First-principles data

compound  space group  system  theory  remark  result  experiment
monoclinic Sb₄OSe₄Te  Cm  -  PBE+D3(BJ)  -  unit-cell edge length a 19.73 Å; b 3.968 Å; c-axis lattice parameter 6.807 Å; D_calc 5.957 g/cc; average nearest-neighbor distance ⟨dNN⟩ 2.639 Å; conventional-cell β 97.98 °  -
tetragonal Zr₂NbCo intermetallic  I4̄2m  -  PBE  -  unit-cell edge length a 10.46 Å; c-axis lattice parameter 5.399 Å  -
TaWN2  Imm2  +0.5% biaxial strain in the (001) plane  PBE  -  unit-cell edge length a 2.939 Å; b 5.806 Å; c-axis lattice parameter 5.026 Å; D_calc 15.21 g/cc; average nearest-neighbor distance ⟨dNN⟩ 2.209 Å; shortest center-to-vertex distance in the Ta coordination polyhedron 2.221 Å  -
rock-salt scandium monoselenide  -  -  PBE  -  unit-cell edge length a 5.482 Å; D_calc 4.997 g/cc; average nearest-neighbor distance ⟨dNN⟩ 2.741 Å  a = 5.398 Å (NaCl type, 298 K)
CdSn5O6  Cmm2  -  rev-vdW-DF2  -  unit-cell edge length a 5.434 Å; b 16.15 Å; c-axis lattice parameter 4.744 Å; D_calc 6.396 g/cc; average nearest-neighbor distance ⟨dNN⟩ 2.206 Å  -
zinc-blende cadmium selenide  F4̄3m  at 4 GPa  PBEsol  -  unit-cell edge length a 5.958 Å; D_calc 6.011 g/cc; average nearest-neighbor distance ⟨dNN⟩ 2.580 Å; shortest center-to-vertex distance in the Se coordination polyhedron 2.580 Å; maximum distance from Se to its first-shell neighbors 2.580 Å; volume change -6.330 %  CdSe (cubic, F-43m) at ambient pressure: a = 6.05 Å (300 K); CdSe (zinc blende, F-43m) at ambient pressure: density = 5.66 g/cm³
Mg2Ni2Nb2O9  P-3c1  -  PBE+U  -  unit-cell edge length a 5.202 Å; c-axis lattice parameter 14.11 Å  -
cubic AuMnSi (gold manganese silicide)  F4̄3m  -  PBE  -  unit-cell edge length a 5.998 Å; D_calc 8.618 g/cc; average nearest-neighbor distance ⟨dNN⟩ 2.597 Å  -
CuPt-ordered Ga₀.₅Al₀.₅As  -  -1.5% uniaxial strain along [0001]  PBE  -  unit-cell edge length a 4.080 Å; c-axis lattice parameter 19.62 Å; D_calc 4.343 g/cc; average nearest-neighbor distance ⟨dNN⟩ 2.472 Å; shortest center-to-vertex distance in the As coordination polyhedron 2.463 Å; maximum distance from As to its first-shell neighbors 2.493 Å  -
hexagonal BeAl intermetallic  P6̄m2  at 8 GPa  LDA  -  unit-cell edge length a 2.623 Å; c-axis lattice parameter 3.866 Å; D_calc 2.594 g/cc; average nearest-neighbor distance ⟨dNN⟩ 2.456 Å; shortest center-to-vertex distance in the Be coordination polyhedron 2.456 Å; maximum distance from Be to its first-shell neighbors 2.623 Å  -
monoclinic La₂FeAlO₆ (lanthanum iron aluminum oxide)  C2/m  -  PBEsol  -  unit-cell edge length a 9.411 Å; b 5.423 Å; c-axis lattice parameter 5.485 Å; D_calc 6.651 g/cc; average nearest-neighbor distance ⟨dNN⟩ 2.007 Å; conventional-cell β 125.5 °  -
orthorhombic Hf₂ZrNbO₈ (hafnium zirconium niobium oxide)  Pmm2  -1.5% biaxial strain in the (001) plane  PBE  -  unit-cell edge length a 3.538 Å; b 3.538 Å; c-axis lattice parameter 10.48 Å; D_calc 8.468 g/cc; average nearest-neighbor distance ⟨dNN⟩ 2.046 Å; shortest center-to-vertex distance in the Nb coordination polyhedron 2.027 Å  -
TaNbP2  Imm2  -  LDA  -  unit-cell edge length a 3.293 Å; b 3.307 Å; c-axis lattice parameter 11.26 Å; D_calc 9.094 g/cc; average nearest-neighbor distance ⟨dNN⟩ 2.506 Å  -
rhombohedral Nb₃WMo₃ intermetallic  R3m  +2% biaxial strain in the (0001) plane  r2SCAN  -  unit-cell edge length a 3.139 Å; c-axis lattice parameter 43.16 Å; D_calc 10.15 g/cc; average nearest-neighbor distance ⟨dNN⟩ 2.706 Å; shortest center-to-vertex distance in the Nb coordination polyhedron 2.715 Å; maximum distance from Nb to its first-shell neighbors 3.139 Å  -
hexagonal TiMoS₄ (titanium molybdenum sulfide)  P6̄m2  -  r2SCAN+D3(BJ)  -  unit-cell edge length a 3.243 Å; c-axis lattice parameter 12.14 Å; D_calc 4.086 g/cc; average nearest-neighbor distance ⟨dNN⟩ 2.413 Å; shortest center-to-vertex distance in the Ti coordination polyhedron 2.408 Å; maximum distance from Ti to its first-shell neighbors 2.408 Å  -
hexagonal HfW₃C₂ (hafnium tungsten carbide)  P6₃/mmc  -  PBEsol  -  unit-cell edge length a 3.038 Å; c-axis lattice parameter 19.77 Å; D_calc 15.84 g/cc; average nearest-neighbor distance ⟨dNN⟩ 2.274 Å  -
xenotime YPO4  I41/amd  -  r2SCAN  -  unit-cell edge length a 6.904 Å; c-axis lattice parameter 6.026 Å; D_calc 4.253 g/cc; average nearest-neighbor distance ⟨dNN⟩ 1.670 Å; shortest center-to-vertex distance in the P coordination polyhedron 1.541 Å; maximum distance from P to its first-shell neighbors 1.541 Å  a = 6.885, c = 5.982 Å, density = 4.307 g/cm³ (xenotime (zircon type), 299 K, X-ray density, X-ray diffraction)
tetragonal YSc₂InN₄ (yttrium scandium indium nitride)  I4̄m2  +1% biaxial strain in the (001) plane  PBE  -  unit-cell edge length a 4.725 Å; c-axis lattice parameter 9.274 Å; D_calc 5.608 g/cc; average nearest-neighbor distance ⟨dNN⟩ 2.261 Å; shortest center-to-vertex distance in the N coordination polyhedron 2.214 Å; maximum distance from N to its first-shell neighbors 2.423 Å  -
trigonal lanthanum lutetium oxide  P3̄m1  at 3 GPa  PBE  -  unit-cell edge length a 3.757 Å; c-axis lattice parameter 11.67 Å; D_calc 8.426 g/cc; average nearest-neighbor distance ⟨dNN⟩ 2.309 Å; shortest center-to-vertex distance in the La coordination polyhedron 2.293 Å; maximum distance from La to its first-shell neighbors 2.680 Å  -
rhombohedral cesium manganese chloride  R3̄m  -  PBEsol  not the ground state  unit-cell edge length a 7.203 Å; c-axis lattice parameter 26.95 Å; D_calc 3.631 g/cc; average nearest-neighbor distance ⟨dNN⟩ 2.718 Å; shortest center-to-vertex distance in the Mn coordination polyhedron 2.493 Å; maximum distance from Mn to its first-shell neighbors 2.520 Å  a = 7.288, c = 27.44 Å (CsMnCl3-I, rhombohedral), density = 3.49 g/cm³ (CsMnCl3 I (rhombohedral, 9-layer), X-ray density)
monoclinic GST  Cm  +3% uniaxial strain along [001]  r2SCAN  -  unit-cell edge length a 13.81 Å; b 6.084 Å; c-axis lattice parameter 9.863 Å; D_calc 5.844 g/cc; average nearest-neighbor distance ⟨dNN⟩ 2.818 Å; shortest center-to-vertex distance in the Te coordination polyhedron 2.702 Å  unstrained Ge2Sb2Te5 (trigonal, P-3m1): density = 6.441 g/cm³ (X-ray density)
NaCl-type strontium oxide  -  -  PBEsol  -  unit-cell edge length a 5.134 Å; D_calc 5.086 g/cc; average nearest-neighbor distance ⟨dNN⟩ 2.567 Å; shortest center-to-vertex distance in the O coordination polyhedron 2.567 Å; maximum distance from O to its first-shell neighbors 2.567 Å  a = 5.15 Å (rock salt), density = 5.02 g/cm³
orthorhombic ordered In₀.₅Ga₀.₅As₀.₅Sb₀.₅  Pmm2  -2.25% uniaxial strain along [010]  PBEsol  -  unit-cell edge length a 4.290 Å; b 4.233 Å; c-axis lattice parameter 6.187 Å; D_calc 5.635 g/cc; average nearest-neighbor distance ⟨dNN⟩ 2.573 Å; shortest center-to-vertex distance in the In coordination polyhedron 2.630 Å  -
6H-silicon carbide  -  +0.5% biaxial strain in the (0001) plane  PBE  -  unit-cell edge length a 3.110 Å; c-axis lattice parameter 15.17 Å; D_calc 3.143 g/cc; average nearest-neighbor distance ⟨dNN⟩ 1.900 Å; shortest center-to-vertex distance in the Si coordination polyhedron 1.899 Å; maximum distance from Si to its first-shell neighbors 1.905 Å  unstrained SiC (6H, P63mc): a = 3.081, c = 15.117 Å (297 K, Debye-Scherrer); unstrained SiC (α (6H), P63mc): density = 3.2 g/cm³